r2SCAN meta-GGA gives CsCl-type YAu a formation enthalpy of -0.94 eV atom⁻¹.